monoclinic AgRhSe4 in P2/m
functional: r2SCAN
reflectance at 450 nm: 45 %
reflectance at 550 nm: 48 %
reflectance at 633 nm: 51 %
reflectance at 650 nm: 52 %

monoclinic La6P2Se3S in C2/m
functional: r²SCAN+rVV10
reflectance at 450 nm: 24 %
reflectance at 550 nm: 15 %
reflectance at 633 nm: 7 %
reflectance at 650 nm: 7 %

tetragonal ScRh3Al2 in P4/mmm
functional: r2SCAN
reflectance at 450 nm: 40 %
reflectance at 550 nm: 46 %
reflectance at 633 nm: 49 %
reflectance at 650 nm: 50 %

tetragonal Ti2Ni9Pt in P4/mmm
functional: r2SCAN
reflectance at 450 nm: 67 %
reflectance at 550 nm: 63 %
reflectance at 633 nm: 61 %
reflectance at 650 nm: 61 %

NiIr3 in C2/m
functional: r2SCAN
reflectance at 450 nm: 71 %
reflectance at 550 nm: 75 %
reflectance at 633 nm: 76 %
reflectance at 650 nm: 76 %

YPd3Au4 in I4/mmm
functional: r2SCAN
reflectance at 450 nm: 52 %
reflectance at 550 nm: 53 %
reflectance at 633 nm: 52 %
reflectance at 650 nm: 52 %

tetragonal MgHf3Ru4 in P4/mmm
functional: r2SCAN
reflectance at 450 nm: 45 %
reflectance at 550 nm: 47 %
reflectance at 633 nm: 50 %
reflectance at 650 nm: 49 %

tetragonal SrScZrPt2 in I-4m2
functional: r2SCAN
reflectance at 450 nm: 36 %
reflectance at 550 nm: 47 %
reflectance at 633 nm: 44 %
reflectance at 650 nm: 42 %

tetragonal V3CrFe2 in P4/mmm
functional: r2SCAN
reflectance at 450 nm: 53 %
reflectance at 550 nm: 53 %
reflectance at 633 nm: 52 %
reflectance at 650 nm: 52 %

monoclinic Ca2Fe2C3 in C2/m
functional: r2SCAN
reflectance at 450 nm: 43 %
reflectance at 550 nm: 41 %
reflectance at 633 nm: 44 %
reflectance at 650 nm: 43 %

trigonal Ca2RhZn6 in P-3m1
functional: r2SCAN
reflectance at 450 nm: 64 %
reflectance at 550 nm: 67 %
reflectance at 633 nm: 69 %
reflectance at 650 nm: 70 %

monoclinic La8RuPd2C in P2/m
functional: r2SCAN
reflectance at 450 nm: 51 %
reflectance at 550 nm: 50 %
reflectance at 633 nm: 49 %
reflectance at 650 nm: 49 %

monoclinic Sc6SbSe2S3 in C2/m
functional: r2SCAN
reflectance at 450 nm: 27 %
reflectance at 550 nm: 33 %
reflectance at 633 nm: 43 %
reflectance at 650 nm: 44 %

monoclinic Sr3Mg2Bi4 in C2/m
functional: r²SCAN+rVV10
reflectance at 450 nm: 44 %
reflectance at 550 nm: 37 %
reflectance at 633 nm: 36 %
reflectance at 650 nm: 36 %

LaMg2In in F-43m
functional: r2SCAN
reflectance at 450 nm: 69 %
reflectance at 550 nm: 64 %
reflectance at 633 nm: 60 %
reflectance at 650 nm: 59 %

LaNiAl4Ge2 in R-3m
functional: r2SCAN
reflectance at 450 nm: 47 %
reflectance at 550 nm: 50 %
reflectance at 633 nm: 50 %
reflectance at 650 nm: 49 %

Au2Zn2Ga in Pmmn
functional: r2SCAN
reflectance at 450 nm: 62 %
reflectance at 550 nm: 70 %
reflectance at 633 nm: 79 %
reflectance at 650 nm: 80 %

monoclinic SrGaSn3 in C2/m
functional: r2SCAN
reflectance at 450 nm: 64 %
reflectance at 550 nm: 65 %
reflectance at 633 nm: 65 %
reflectance at 650 nm: 66 %

monoclinic Ni3In4 in C2/m
functional: r2SCAN
reflectance at 450 nm: 50 %
reflectance at 550 nm: 48 %
reflectance at 633 nm: 57 %
reflectance at 650 nm: 57 %

orthorhombic Pd4PtZn3 in Pmmm
functional: r2SCAN
reflectance at 450 nm: 58 %
reflectance at 550 nm: 61 %
reflectance at 633 nm: 63 %
reflectance at 650 nm: 63 %

rhombohedral Y2Ni3Rh in R-3m
functional: r2SCAN
reflectance at 450 nm: 58 %
reflectance at 550 nm: 61 %
reflectance at 633 nm: 58 %
reflectance at 650 nm: 58 %

orthorhombic GdPdSn in Pnma
functional: r2SCAN
reflectance at 450 nm: 39 %
reflectance at 550 nm: 44 %
reflectance at 633 nm: 48 %
reflectance at 650 nm: 49 %

rhombohedral Zn6Ga in R-3
functional: r2SCAN
reflectance at 450 nm: 85 %
reflectance at 550 nm: 82 %
reflectance at 633 nm: 79 %
reflectance at 650 nm: 79 %

trigonal Ti4CSb2N in P-3m1
functional: r2SCAN
reflectance at 450 nm: 47 %
reflectance at 550 nm: 49 %
reflectance at 633 nm: 57 %
reflectance at 650 nm: 57 %

monoclinic Ir3Te2Se4 in C2/m
functional: r2SCAN
reflectance at 450 nm: 47 %
reflectance at 550 nm: 42 %
reflectance at 633 nm: 42 %
reflectance at 650 nm: 43 %

La2PdAu3Sn4 in P-4m2
functional: r2SCAN
reflectance at 450 nm: 51 %
reflectance at 550 nm: 54 %
reflectance at 633 nm: 56 %
reflectance at 650 nm: 56 %

rhombohedral SrScIn4O8 in R3m
functional: r2SCAN
reflectance at 450 nm: 11 %
reflectance at 550 nm: 7 %
reflectance at 633 nm: 4 %
reflectance at 650 nm: 4 %

cubic MgInF6 in Fm-3m
functional: r2SCAN
reflectance at 450 nm: 1 %
reflectance at 550 nm: 0.0 %
reflectance at 633 nm: 0.0 %
reflectance at 650 nm: 0.0 %

SrPtRuO6 in P312
functional: r2SCAN
reflectance at 450 nm: 19 %
reflectance at 550 nm: 14 %
reflectance at 633 nm: 13 %
reflectance at 650 nm: 31 %

hexagonal YRh2Ir3 in P6/mmm
functional: r2SCAN
reflectance at 450 nm: 60 %
reflectance at 550 nm: 66 %
reflectance at 633 nm: 67 %
reflectance at 650 nm: 68 %

monoclinic Y2Mg3Ru2 in C2/m
functional: r2SCAN
reflectance at 450 nm: 58 %
reflectance at 550 nm: 55 %
reflectance at 633 nm: 58 %
reflectance at 650 nm: 58 %

La2Ir5AlB2 in P4/mbm
functional: r2SCAN
reflectance at 450 nm: 44 %
reflectance at 550 nm: 47 %
reflectance at 633 nm: 48 %
reflectance at 650 nm: 48 %